WSiC₂ in R3m, (112̄0) surface, thickness t = 4.6 Å; rev-vdW-DF2 (remark: doubtful: it includes the strain energy of another functional's geometry); surface energy 2.3 J/m2
TiNiSi2 in Pmmn, (001) surface, 9.7 Å film; PW91 (remark: doubtful: it includes the strain energy of another functional's geometry); surface energy 1.1 J/m2
AgFeAs in P4/nmm, (001) surface, thickness t = 18.3 Å; revPBE (remark: doubtful: it includes the strain energy of another functional's geometry); surface energy 0.6 J/m2
CaF2-type CoSi₂, (110) surface, thickness t = 7.5 Å; DFT-PBE (remark: doubtful: it includes the strain energy of another functional's geometry); surface energy 1.7 J/m2
wurtzite AlSb, (112̄0) surface, thickness t = 10.9 Å; PET-MAD-S 1.6 (machine-learned potential); surface energy 0.6 J/m2
Zn2STe in P3m1, (11-20) surface, 8.1 Å film; DFT-PBEsol; surface energy 0.2 J/m2
corundum-type Ti₂O₃, (0001) surface, thickness t = 6.9 Å; DFT-PBEsol; surface energy 1.8 J/m2
HfPdSi in Pnma, (001) surface, thickness t = 15.0 Å; PET-MAD-S 1.6 (machine-learned potential); surface energy 2.5 J/m2
2H-AlN, (101̄0) surface, thickness t = 10.8 Å; MEAM (force field); surface energy 1.6 J/m2
wurtzite GaSb in P6₃mc, (112̄0) surface, thickness t = 4.3 Å; PBE+D3(BJ) (remark: doubtful: it includes the strain energy of another functional's geometry); surface energy 0.6 J/m2
Al₆As₅P in Cm, (010) surface, thickness t = 6.0 Å; DFT-r2SCAN; surface energy 0.9 J/m2
ordered Cd₀.₅Hg₀.₅S in P3m1, (112̄0) surface, thickness t = 6.2 Å; DFT-PBE; surface energy 0.3 J/m2
rock-salt NaF in Fm3̄m, (001) surface, thickness t = 11.7 Å; SevenNet-l3i5 (machine-learned potential); surface energy 0.3 J/m2
MgCdZnO₃ in Cm, (010) surface, thickness t = 8.3 Å; r2SCAN+D3(BJ) (remark: doubtful: it includes the strain energy of another functional's geometry); surface energy 1.3 J/m2
InLiO in P4/mmm, (110) surface, thickness t = 10.4 Å; r2SCAN+rVV10 (remark: doubtful: it includes the strain energy of another functional's geometry); surface energy 0.6 J/m2
PdNiSi₂ in P2₁/m, (001) surface, thickness t = 11.7 Å; DFT-PBEsol; surface energy 1.9 J/m2
orthorhombic Cd₂SnO₄, (010) surface, thickness t = 5.0 Å; DFT (LDA) (remark: doubtful: it includes the strain energy of another functional's geometry); surface energy 1.1 J/m2
rock-salt ZrN in Fm3̄m, (110) surface, thickness t = 9.8 Å; PET-OMAD-S (machine-learned potential); surface energy 2.8 J/m2
TaWN₂ in Imm2, (100) surface, thickness t = 5.8 Å; DFT-r2SCAN; surface energy 2.6 J/m2
WTeO₆ in R3̄, (101̄0) surface, thickness t = 5.9 Å; DFT-r2SCAN (remark: doubtful: it includes the strain energy of another functional's geometry); surface energy 0.9 J/m2
MnFe2 in Fmmm, (001) surface, 17.8 Å film; MEAM (force field); surface energy 2.3 J/m2
VWSi₄ in Cmmm, (010) surface, thickness t = 7.8 Å; PET-OMAD-S (machine-learned potential); surface energy 2.5 J/m2
HgIn2 in I4/mmm, (100) surface, 3.4 Å film; DFT-PBE (remark: doubtful: it includes the strain energy of another functional's geometry); surface energy 0.6 J/m2
L12 LaTl₃, (111) surface, thickness t = 5.5 Å; DFT-PBEsol; surface energy 0.7 J/m2